Formula & Space group & Method & Remark & Conduction-band effective mass [m₀] \\
\hline
K3Ag3Sb2 & No. 166 & r2SCAN meta-GGA & - & 0.29 \\
BeCd2ZnTe4 & No. 82 & DFT (PBEsol) & - & 0.10 \\
LiNbO3-type MgTiO3 & - & r2SCAN meta-GGA & doubtful & 1.87 \\
TlInSeCl6 & No. 82 & TM & - & 0.50 \\
Ba2Sr2Li3AgAs4 & No. 44 & MS1 & doubtful & 0.37 \\
SiN3Cl & No. 11 & WC & - & 1.55 \\
LiSr2LaSe4 & No. 10 & HSE06 hybrid DFT & - & 0.43 \\
AgCuCdGeS4 & No. 82 & DFT (PBEsol) & - & 0.07 \\